Within MACE-MPA-0 (machine-learned potential), Nb2CoAl3 (space group P63/mmc) is found to have a Hill shear modulus of 89.79 GPa, an E_Hill of 226.9 GPa, an elastic constant C11 of 277.3 GPa, an elastic constant C12 of 90.26 GPa, an elastic constant C13 of 103.9 GPa and an elastic constant C33 of 289.8 GPa.